Crystal; Symmetry; Functional; Remark; Result
La2Co2Al; #15; r2SCAN; -; "maximum local moment m_max 1.08 μ_B; saturation magnetic polarisation J_s 0.00 T; abs(P(E_F)) 0.00 %; min(E_non-FM) − E_FM -10.4 meV per magnetic atom"
CuMg3O4; P4122; r2SCAN+U+rVV10; -; "maximum local moment m_max 0.70 μ_B; saturation magnetic polarisation J_s 0.00 T; min(E_non-FM) − E_FM -8 meV per magnetic atom"
FeB2P3O12; C2; r2SCAN+U; -; "maximum local moment m_max 3.85 μ_B; saturation magnetic polarisation J_s 0.00 T; min(E_non-FM) − E_FM -3 meV per magnetic atom"
2H-TaS2; P63/mmc; r2SCAN+rVV10; the magnetic order is undecided; "maximum local moment m_max 0.30 μ_B; abs(P(E_F)) 52 %"